Computed values

crystal	case	theory	remark	isotropic ¹⁷O hyperfine coupling [MHz]	principal ¹⁷O hyperfine value (smallest in size) [MHz]	principal ¹⁷O hyperfine value (middle in size) [MHz]	principal ¹⁷O hyperfine value (largest in size) [MHz]
amorphous InGaZnO4	O atom (neighbours Ga at 1.82 Å (which has 3 O), Ga at 1.83 Å (4 O), In at 2.17 Å (6 O); 2.75 Å from the defect) at an O vacancy (charge +1; the missing O was bonded to 1 Ga and 3 Zn; nearest metals Ga at 1.6 Å, Zn at 2.0 Å, Zn at 2.7 Å, Zn at 2.8 Å and Ga at 3.6 Å)	DFT (r2SCAN)	not checked against measurements; a learned potential made the glass; this form is never the stable one in HSE06	-28.8	-17.2	-17.6	-51.6